Computed values

hybrid DFT (HSE06) run on gallium phosphide (GaP), gallium-site zinc next to gallium-site zinc, charge -1, spin 1/2, about C2v symmetry, nucleus: P with 4 Ga at 2.35 to 2.37 Å, 3.84 Å from the atom with the most spin, mean of 4 alike (remark: probably depends on the cell's size; the isotropic part lacks core polarization) finished: ³¹P principal hyperfine coupling constant (smallest in magnitude) = -3.00 MHz, median-magnitude eigenvalue of A(³¹P) = -3.31 MHz, largest-magnitude eigenvalue of A(³¹P) = 21.5 MHz